Simulation summary

When an Al atom (in C4H10AlO; bonded to O and C, and to 2 Al of the surface) of the adsorbed product of the step AlMe2(OiPr) → AlMe(OiPr)* + Me* on bare Al(111) (coverage 0.91 per nm²) is calculated with r²SCAN+rVV10 (remark: the product may have lower forms), the Al-O bond distance is 1.83 angstrom, the Al-C bond distance is 1.95 angstrom, the shortest bond length Al-Al (to the surface) is 2.64 Å, the longest bond length Al-Al (to the surface) is 2.66 Å and the z coordinate relative to the highest non-hydrogen atom of the slab without adsorbate is 2.1 angstrom.